Simulation summary

r2SCAN+D3(BJ)-ATM run on Ta4Ru in I4/m, (110) surface, 10.2 Å film finished: density of states within about 0.2 eV of the Fermi level = 0.986 states/eV per atom
optB88-vdW run on TaAs2 in I4/mmm, (100) surface, 10.2 Å film finished: density of states within about 0.2 eV of the Fermi level = 0.733 states/eV per atom
DFT-r2SCAN run on Hf2CrB6 in P6/mmm finished: density of states within about 0.2 eV of the Fermi level = 0.156 states/eV per atom, spin polarisation near the Fermi level = 51.36 %, largest spin moment on one atom = 2.373 μB
r2SCAN+rVV10 run on Ca4Ag2Ga in R-3m finished: density of states within about 0.2 eV of the Fermi level = 0.524 states/eV per atom
HSE12+SOC run on La2YSb2 in P4/mbm, (100)-oriented surface, 12.5 Å film finished: density of states within about 0.2 eV of the Fermi level = 0.746 states/eV per atom
DFT-r2SCAN run on SrCa2Au3 in P4/mmm, (110) surface, 10.3 Å film finished: density of states within about 0.2 eV of the Fermi level = 0.726 states/eV per atom
HSE03 run on Hf5AlPb2 in I4/mcm, (101) surface, 7.4 Å film finished: density of states within about 0.2 eV of the Fermi level = 0.583 states/eV per atom
DFT-r2SCAN run on rhombohedral NiS, (11-20)-oriented surface, 18.8 Å film finished: density of states within about 0.2 eV of the Fermi level = 0.388 states/eV per atom
DFT (LDA) run on Y2PdGa in Fm-3m, (110) surface, 9.9 Å film finished: density of states within about 0.2 eV of the Fermi level = 0.576 states/eV per atom
DFT (LDA) run on Rh5Si3 in Pbam, (010)-oriented surface, 5.1 Å film finished: density of states within about 0.2 eV of the Fermi level = 0.683 states/eV per atom
MS0 run on SnAu in Pm-3m, (110)-oriented surface, 7.4 Å film finished: density of states within about 0.2 eV of the Fermi level = 0.465 states/eV per atom
rev-vdW-DF2 run on NiAuSn4 in P2_1/c, (001)-oriented surface, 13.2 Å film (remark: doubtful) finished: density of states within about 0.2 eV of the Fermi level = 0.567 states/eV per atom